First-principles data

r²SCAN with semicore states gives an O atom (bonded to 2 In and 1 Zn at 2.00 to 2.12 Å) in non-crystalline In–Ga–Zn oxide with [In]:[Ga]:[Zn] = 2:1:1 (defect-free, quenched sample 5) (remark: such values missed their lab check; a learned potential made the glass) a NQCC C_Q for ¹⁷O of 6.07 MHz. LAK on r²SCAN geometries predicts that an O atom (bonded to 2 In and 1 Ga; 2.87 Å from the defect) at an O vacancy (charge 0; the missing O was bonded to 2 In and 1 Zn; nearest metals In at 1.8 Å, Zn at 2.1 Å, In at 2.5 Å, Ga at 3.1 Å and Ga at 3.6 Å) in low-density non-crystalline InGaZnO4 (mass density 5.24 g/cm³) (remark: such values missed their lab check; a learned potential made the glass) has a NQCC C_Q for ¹⁷O of 5.36 MHz. HSE06 on r²SCAN geometries predicts that an O atom (bonded to 3 In and 1 Ga; 3.87 Å from the defect) at an O vacancy holding one H (charge +1; as H on metal; the missing O was bonded to 1 In and 3 Ga; nearest metals Ga at 2.1 Å, Ga at 2.1 Å, In at 2.2 Å, Ga at 2.4 Å and Ga at 3.2 Å) in amorphous In-Ga mixed oxide with a molar In-to-Ga ratio of 1:2 (remark: such values missed their lab check; a learned potential made the glass) has a NQCC C_Q for ¹⁷O of 1.97 MHz. LAK on r²SCAN geometries gives an O atom (bonded to 4 In; 2.87 Å from the defect) at an O vacancy holding two H (charge 0; as two H on metals; the missing O was bonded to 4 In; nearest metals In at 2.0 Å, In at 2.1 Å, In at 2.9 Å, In at 3.2 Å and In at 3.6 Å) in glassy In2O3 (remark: such values missed their lab check; a learned potential made the glass; the structure isn't a minimum in HSE06) a NQCC C_Q for ¹⁷O of 1.94 MHz. LAK on r²SCAN geometries gives an O atom (bonded to 2 In and 1 Ga; 2.92 Å from the defect) at an O vacancy (charge 0; the missing O was bonded to 2 In and 2 Ga; nearest metals In at 2.0 Å, In at 2.0 Å, Ga at 2.1 Å, Ga at 2.5 Å and Ga at 3.1 Å) in amorphous In-Ga mixed oxide with a molar In-to-Ga ratio of 1:5 (remark: such values missed their lab check; a learned potential made the glass) a NQCC C_Q for ¹⁷O of 4.75 MHz. DFT (r2SCAN) gives an O atom (bonded to 1 In, 1 Ga and 1 Zn; 3.81 Å from the defect) at an O vacancy holding one H (charge -1; as H on metal; the missing O was bonded to 1 In, 1 Ga and 1 Zn; nearest metals Ga at 1.6 Å, In at 2.2 Å, Zn at 2.9 Å, In at 3.3 Å and In at 3.5 Å) in non-crystalline In–Ga–Zn oxide with [In]:[Ga]:[Zn] = 5:1:6 (remark: such values missed their lab check; a learned potential made the glass; it may ionize in a larger cell; metals trap two of the electrons, and in HSE06 such forms are almost never as stable as charge +1) a NQCC C_Q for ¹⁷O of -4.43 MHz and a quadrupole asymmetry parameter η of 0.58. HSE06 on r²SCAN geometries gives an O atom (bonded to 3 In; 3.43 Å from the defect) at interstitial H (charge +1; as a hydroxyl; nearest metals Zn at 2.4 Å, In at 2.4 Å, In at 2.7 Å, In at 2.8 Å and In at 3.0 Å) in non-crystalline In–Ga–Zn oxide with [In]:[Ga]:[Zn] = 4:2:3 (remark: such values missed their lab check; a learned potential made the glass) a NQCC C_Q for ¹⁷O of 5.06 MHz. DFT (r2SCAN) gives an O atom (bonded to 4 In; 2.76 Å from the defect) at an O vacancy (charge 0; the missing O was bonded to 3 In and 1 Zn; nearest metals In at 1.9 Å, In at 2.0 Å, In at 2.4 Å, Zn at 2.7 Å and Ga at 3.6 Å) in non-crystalline In–Ga–Zn oxide with [In]:[Ga]:[Zn] = 4:1:1 (remark: such values missed their lab check; a learned potential made the glass; it may ionize in a larger cell) a NQCC C_Q for ¹⁷O of -2.63 MHz and a quadrupole asymmetry parameter η of 0.43. HSE06 on r²SCAN geometries gives an O atom (bonded to 3 Ga; 3.75 Å from the defect) at interstitial H (charge -1; as H on metal; nearest metals Ga at 1.6 Å, Ga at 2.1 Å, Ga at 2.8 Å, Ga at 2.8 Å and Ga at 3.5 Å) in amorphous Ga2O3 (remark: such values missed their lab check; a learned potential made the glass; usually not the lowest form at this charge) a NQCC C_Q for ¹⁷O of 5.96 MHz. DFT (r2SCAN) gives an O atom (bonded to 2 In and 1 Ga; 2.63 Å from the defect) at interstitial H (charge -1; as H on metal; nearest metals Zn at 1.6 Å, In at 1.9 Å, In at 3.0 Å, Zn at 3.3 Å and Zn at 3.3 Å) in amorphous In-Ga-Zn oxide (In:Ga:Zn = 2:2:1) (remark: such values missed their lab check; a learned potential made the glass; usually not the lowest form at this charge; includes a lasting rearrangement of the glass) a NQCC C_Q for ¹⁷O of 4.11 MHz and a quadrupole asymmetry parameter η of 0.11. DFT (r2SCAN) gives an O atom (bonded to 2 Ga and 1 Zn; 2.69 Å from the defect) at interstitial H (charge -1; as H on metal; nearest metals Ga at 1.6 Å, Ga at 2.2 Å, Ga at 3.0 Å, Zn at 3.1 Å and Zn at 3.3 Å) in amorphous Ga-Zn mixed oxide with a molar Ga-to-Zn ratio of 1:1 (remark: such values missed their lab check; a learned potential made the glass; usually not the lowest form at this charge) a NQCC C_Q for ¹⁷O of 5.08 MHz and a quadrupole asymmetry parameter η of 0.35. DFT (r2SCAN) gives an O atom (neighbours Zn at 2.00 Å (which has 5 O), In at 2.03 Å (5 O), In at 2.05 Å (4 O); 2.31 Å from the defect) at an O vacancy (charge +2; the missing O was bonded to 2 In and 2 Zn; nearest metals In at 2.1 Å, Zn at 2.6 Å, Zn at 2.6 Å, In at 2.7 Å and Zn at 3.2 Å) in amorphous In-Zn mixed oxide with a molar In-to-Zn ratio of 1:3 (remark: such values missed their lab check; a learned potential made the glass; includes a lasting rearrangement of the glass) a NQCC C_Q for ¹⁷O of 2.57 MHz and a quadrupole asymmetry parameter η of 0.66. LAK on r²SCAN geometries gives an O atom (bonded to 1 In and 2 Ga; 3.90 Å from the defect) at interstitial H (charge -1; as a hydroxyl; nearest metals Ga at 2.4 Å, Ga at 2.5 Å, Ga at 2.5 Å, Ga at 2.7 Å and In at 3.3 Å) in non-crystalline In–Ga–Zn oxide with [In]:[Ga]:[Zn] = 1:3:2 (remark: such values missed their lab check; a learned potential made the glass; it may ionize in a larger cell; metals trap two of the electrons, and in HSE06 such forms are almost never as stable as charge +1) a NQCC C_Q for ¹⁷O of 3.86 MHz. DFT (r2SCAN) predicts that an O atom (bonded to 4 In; 3.75 Å from the defect) at interstitial H (charge +1; as a hydroxyl; nearest metals In at 2.5 Å, Ga at 2.6 Å, In at 2.7 Å, In at 2.7 Å and In at 2.8 Å) in non-crystalline In–Ga–Zn oxide with [In]:[Ga]:[Zn] = 3:1:1 (remark: such values missed their lab check; a learned potential made the glass) has a NQCC C_Q for ¹⁷O of -1.97 MHz and a quadrupole asymmetry parameter η of 0.66. LAK on r²SCAN geometries predicts that an O atom (bonded to 3 In and 1 Zn; 3.98 Å from the defect) at an O vacancy holding two H (charge +2; as one H on metal and a hydroxyl; the missing O was bonded to 2 In, 1 Ga and 1 Zn; nearest metals In at 2.0 Å, In at 2.2 Å, Ga at 2.2 Å, Zn at 2.9 Å and Ga at 3.4 Å) in amorphous In-Ga-Zn oxide (In:Ga:Zn = 3:1:2) (remark: such values missed their lab check; a learned potential made the glass) has a NQCC C_Q for ¹⁷O of 1.35 MHz. LAK on r²SCAN geometries gives an O atom (bonded to 3 Ga; to 2 Ga without the defect; 2.45 Å from the defect) at an O vacancy holding one H (charge +1; as H on metal; the missing O was bonded to 3 Ga; nearest metals Ga at 1.8 Å, Ga at 2.2 Å, Ga at 2.4 Å, Ga at 3.3 Å and Ga at 3.5 Å) in amorphous Ga-Zn mixed oxide with a molar Ga-to-Zn ratio of 5:1 (remark: such values missed their lab check; a learned potential made the glass) a NQCC C_Q for ¹⁷O of 4.61 MHz. HSE06 on r²SCAN geometries gives an O atom (bonded to 3 In and 1 Zn; 3.27 Å from the defect) at an O vacancy holding one H (charge +1; as H on metal; the missing O was bonded to 3 In; nearest metals In at 2.1 Å, In at 2.3 Å, In at 2.4 Å, In at 2.9 Å and Zn at 3.2 Å) in amorphous In-Ga-Zn oxide (In:Ga:Zn = 10:1:1) (remark: such values missed their lab check; a learned potential made the glass) a NQCC C_Q for ¹⁷O of -3.03 MHz. HSE06 on r²SCAN geometries predicts that an O atom (bonded to 4 Zn; 3.67 Å from the defect) at interstitial H (charge -1; as a hydroxyl; nearest metals Zn at 2.4 Å, Ga at 2.5 Å, Zn at 2.5 Å, Zn at 2.5 Å and Ga at 3.0 Å) in amorphous Ga-Zn mixed oxide with a molar Ga-to-Zn ratio of 1:2 (remark: such values missed their lab check; a learned potential made the glass; metals trap two of the electrons, and in HSE06 such forms are almost never as stable as charge +1; the sign means little, as η is near 1) has a NQCC C_Q for ¹⁷O of 2.55 MHz. LAK on r²SCAN geometries gives an O atom (bonded to 4 Zn at 1.95 to 2.03 Å) in amorphous In-Zn mixed oxide with a molar In-to-Zn ratio of 1:5 (defect-free, quenched sample 1) (remark: such values missed their lab check; a learned potential made the glass) a NQCC C_Q for ¹⁷O of -2.01 MHz. HSE06 on r²SCAN geometries gives an O atom (bonded to 2 In, 1 Ga and 1 Zn; 3.54 Å from the defect) at an O vacancy holding two H (charge +2; as one H on metal and a hydroxyl; the missing O was bonded to 2 In and 2 Zn; nearest metals In at 2.2 Å, In at 2.6 Å, Zn at 2.7 Å, Zn at 3.0 Å and In at 3.8 Å) in amorphous In-Ga-Zn oxide (In:Ga:Zn = 2:1:2) (remark: such values missed their lab check; a learned potential made the glass; the structure isn't a minimum in HSE06) a NQCC C_Q for ¹⁷O of -1.58 MHz. LAK on r²SCAN geometries predicts that an O atom (bonded to 1 Ga and 2 Zn; 3.04 Å from the defect) at interstitial H (charge +1; as a hydroxyl; nearest metals Zn at 2.5 Å, Zn at 2.5 Å, In at 2.7 Å, Ga at 2.9 Å and Zn at 3.0 Å) in non-crystalline In–Ga–Zn oxide with [In]:[Ga]:[Zn] = 1:3:6 (remark: such values missed their lab check; a learned potential made the glass; the structure isn't a minimum in HSE06) has a NQCC C_Q for ¹⁷O of 3.75 MHz. LAK on r²SCAN geometries predicts that an O atom (bonded to 3 In and 1 Zn; to 4 In without the defect; 2.19 Å from the defect) at an O vacancy (charge +2; the missing O was bonded to 1 In and 3 Zn; nearest metals Zn at 2.0 Å, Zn at 2.2 Å, In at 2.4 Å, Zn at 2.7 Å and Zn at 3.3 Å) in amorphous In-Zn mixed oxide with a molar In-to-Zn ratio of 1:2 (remark: such values missed their lab check; a learned potential made the glass; includes a lasting rearrangement of the glass) has a NQCC C_Q for ¹⁷O of -2.64 MHz. LAK on r²SCAN geometries gives an O atom (bonded to 1 In and 3 Zn; 2.66 Å from the defect) at an O vacancy (charge 0; the missing O was bonded to 4 Zn; nearest metals Zn at 1.5 Å, Zn at 1.8 Å, Zn at 1.9 Å, Zn at 2.8 Å and Zn at 3.3 Å) in non-crystalline In–Ga–Zn oxide with [In]:[Ga]:[Zn] = 1:1:4 (remark: such values missed their lab check; a learned potential made the glass) a NQCC C_Q for ¹⁷O of 1.62 MHz.